Cd3Se2Te (10-10) [P63mc], 3.8 Å slab by HSE06@PBE → calculated band gap 2.23 eV
Ga3As2Sb [Imm2], Fe incorporated on the Ga sublattice (Fe_Ga) (next to 2 As and 2 Sb), 16.7% Fe doping by DFT-PBEsol (remark: doubtful: the moment doesn't fit the electron count, so bands are partly filled on this k-mesh) → calculated gap between filled and empty levels 0.000 eV
ZrTiN [Cmmm] by DFT-PBEsol → bulk modulus 201 GPa
TiSi (titanium monosilicide) [Cmmm], (1 0 0) surface plane, 7.3 Å slab by BLYP → work function 3.20 eV
CdGeBrCl5, 2D sheet by DFT-PBE → mean electron mass 2.48 electron masses
ScZnAlO4 [R3m], Ti incorporated on the Sc sublattice (Ti_Sc), 1 out of 4 by SevenNet-0 (machine-learned potential) → substitution energy 1.83 eV
ScBiAl2O6 [R3], neutral Sc vacancy, 40-atom cell by LAK → net spin moment of the cell 2.998 μB, largest spin moment on one atom 0.246 μB
A15 trichromium silicide, As incorporated on the Si sublattice (As_Si), 25% As doping by DFT-PBE → density of states within about 0.4 eV of the Fermi level 0.749 states/eV per atom
Ag3In2BiO6 [C2/m] by DFT-HSE06 → calculated band gap 2.98 eV
InBPSb [R3m], neutral P vacancy, 28-atom cell by PW91 → net spin moment of the cell 1 μB, largest spin moment on one atom 0.461 μB
SnBiSbTe4 [R3m], 2D sheet, 1L by optB88-vdW → energy of formation -0.17 eV per atom
Ba2SeSO6 [Pm] by DFT-PBE (remark: doubtful: it includes the strain energy of another functional's geometry) → energy of mixing from BaSO3 and BaSeO3 in the P21/m structure 0.706 meV/atom